First-principles data

BaMg2PtAu (#107) / DFT-PBEsol / E_f -0.66 eV/atom
PdPt2Sb2 (#166) / DFT (r2SCAN) / E_f -0.42 eV/atom
Ge3La2S6 (#160) / DFT (r2SCAN) (remark: doubtful: it includes the strain energy of another functional's geometry) / E_f -1.03 eV/atom
In5GaAs4Sb2 (#21) / hybrid DFT (HSE06) / E_f -0.30 eV/atom